Computed values

Q: What does DFT-r2SCAN give for Hf2Fe2Ir2GaAl in No. 115?
A: The average partial charge on hafnium by Bader partitioning is 1.65 e, the average partial charge on iron by Bader partitioning is -0.43 e, the average partial charge on iridium by Bader partitioning is -2.34 e, the average partial charge on gallium by Bader partitioning is 0.35 e and the average partial charge on aluminum by Bader partitioning is 1.90 e.

Task: estimate the DFT-r2SCAN result for Gd4Si3S12 in No. 161.
Answer: average partial charge on gadolinium by Bader partitioning 1.99 e, average partial charge on silicon by Bader partitioning 2.71 e and average partial charge on sulfur by Bader partitioning -1.34 e

Q: What does DFT-r2SCAN give for Zr3TiC2Se2 in No. 156?
A: The average partial charge on zirconium by Bader partitioning is 1.77 e, the average partial charge on titanium by Bader partitioning is 1.60 e, the average partial charge on carbon by Bader partitioning is -2.18 e and the average partial charge on selenium by Bader partitioning is -1.27 e.

Task: estimate the DFT-r2SCAN result for Pa3B2C4 in No. 71.
Answer: average partial charge on protactinium by Bader partitioning 2.10 e, average partial charge on boron by Bader partitioning 0.93 e and average partial charge on carbon by Bader partitioning -2.04 e